Simulation summary

DFT (r2SCAN) predicts that HoMn6Sn6 [P6/mmm] has a pressure derivative of the highest mode frequency of 6.2 cm-1/GPa, a mode Grüneisen parameter γ of the highest optical phonon of 1.56, a lowest mode Grüneisen constant from 50 cm-1 upwards of 1.1 and a volumetric elastic modulus of 63 GPa.
r2SCAN+rVV10 predicts that orthorhombic SiSe2 has a pressure derivative of the highest mode frequency of 1.7 cm-1/GPa, a mode Grüneisen parameter γ of the highest optical phonon of 0.04, a lowest mode Grüneisen constant from 50 cm-1 upwards of -0.2 and a volumetric elastic modulus of 12 GPa.
r2SCAN+rVV10 predicts that Mg3In2Se6 [R3] has a pressure derivative of the highest mode frequency of 9.4 cm-1/GPa, a mode Grüneisen parameter γ of the highest optical phonon of 0.97, a lowest mode Grüneisen constant from 50 cm-1 upwards of -0.2 and a volumetric elastic modulus of 35 GPa.
DFT (r2SCAN) gives BiY2O2 [I4/mmm] a pressure derivative of the highest mode frequency of 6.4 cm-1/GPa, a mode Grüneisen parameter γ of the highest optical phonon of 0.88, a lowest mode Grüneisen constant from 50 cm-1 upwards of 0.6 and a volumetric elastic modulus of 74 GPa.
DFT (r2SCAN) predicts that Mn3Ni [P63/mmc] has a pressure derivative of the highest mode frequency of 3.4 cm-1/GPa, a mode Grüneisen parameter γ of the highest optical phonon of 1.30, a lowest mode Grüneisen constant from 50 cm-1 upwards of 1.0 and a volumetric elastic modulus of 112 GPa.
r2SCAN+U predicts that WMnSr2O6 [P2_1/c] has a pressure derivative of the highest mode frequency of 4.6 cm-1/GPa, a mode Grüneisen parameter γ of the highest optical phonon of 0.79, a lowest mode Grüneisen constant from 50 cm-1 upwards of 0.16 and a volumetric elastic modulus of 139 GPa.
DFT (r2SCAN) gives NiScSi [Pnma] a pressure derivative of the highest mode frequency of 4.4 cm-1/GPa, a mode Grüneisen parameter γ of the highest optical phonon of 1.57, a lowest mode Grüneisen constant from 50 cm-1 upwards of 0.5 and a volumetric elastic modulus of 141 GPa.
DFT (r2SCAN) gives CaFe2O4-type La2BaO4 a pressure derivative of the highest mode frequency of 4.4 cm-1/GPa, a mode Grüneisen parameter γ of the highest optical phonon of 0.67, a lowest mode Grüneisen constant from 50 cm-1 upwards of -0.6 and a volumetric elastic modulus of 82 GPa.
DFT (r2SCAN) gives ZrMgN2 [I4_1/amd] a pressure derivative of the highest mode frequency of 2.7 cm-1/GPa, a mode Grüneisen parameter γ of the highest optical phonon of 0.95, a lowest mode Grüneisen constant from 50 cm-1 upwards of 0.95 and a volumetric elastic modulus of 193 GPa.
DFT (r2SCAN) gives Cu2YO4 [C2/c] a pressure derivative of the highest mode frequency of 4.2 cm-1/GPa, a mode Grüneisen parameter γ of the highest optical phonon of 1.09, a lowest mode Grüneisen constant from 50 cm-1 upwards of 0.1 and a volumetric elastic modulus of 171 GPa.
DFT (r2SCAN) gives Mg2SrO3 [Immm] a pressure derivative of the highest mode frequency of 7.7 cm-1/GPa, a mode Grüneisen parameter γ of the highest optical phonon of 1.66, a lowest mode Grüneisen constant from 50 cm-1 upwards of 0.37 and a volumetric elastic modulus of 122 GPa.
DFT (r2SCAN) gives SnBeN2 [Pna2_1] a pressure derivative of the highest mode frequency of 5.4 cm-1/GPa, a mode Grüneisen parameter γ of the highest optical phonon of 1.22, a lowest mode Grüneisen constant from 50 cm-1 upwards of -0.2 and a volumetric elastic modulus of 169 GPa.
DFT (r2SCAN) gives ordered Ba0.5Ca0.5O [Pnma] a pressure derivative of the highest mode frequency of 7.9 cm-1/GPa, a mode Grüneisen parameter γ of the highest optical phonon of 1.30, a lowest mode Grüneisen constant from 50 cm-1 upwards of -0.4 and a volumetric elastic modulus of 83 GPa.
DFT (r2SCAN) predicts that Ni2Ga3 [P-3m1] has a pressure derivative of the highest mode frequency of 3.6 cm-1/GPa, a mode Grüneisen parameter γ of the highest optical phonon of 1.90, a lowest mode Grüneisen constant from 50 cm-1 upwards of 1.2 and a volumetric elastic modulus of 143 GPa.
r2SCAN+U gives Bi3FeO7 [P21] a pressure derivative of the highest mode frequency of 5.5 cm-1/GPa, a mode Grüneisen parameter γ of the highest optical phonon of 0.88, a lowest mode Grüneisen constant from 50 cm-1 upwards of -2.8 and a volumetric elastic modulus of 101 GPa.
DFT (r2SCAN) predicts that Mg3MoO6 [R-3] has a pressure derivative of the highest mode frequency of 5.2 cm-1/GPa, a mode Grüneisen parameter γ of the highest optical phonon of 0.92, a lowest mode Grüneisen constant from 50 cm-1 upwards of 0.73 and a volumetric elastic modulus of 145 GPa.